Simulation summary

- the gas-phase dissociative electron attachment e⁻ + Mg(allyl)2 → Mg(allyl)⁻ + allyl: ωB97M-V//ωB97X-D3(BJ) (remark: not checked against measurements) thermochemical threshold energy at 0 K 1.19 eV
- wurtzite ZnO co-doped with Na (8.33% of cation sites) and In (8.33% of cation sites), zero pressure, one Zn₄₀Na₄In₄O₄₈ SQS, single-domain state: r2SCAN+rVV10 clamped-ion piezoelectric constant e33 -0.55 C/m², internal-strain part of the piezoelectric constant e33 1.99 C/m², clamped-ion elastic constant C33 284 GPa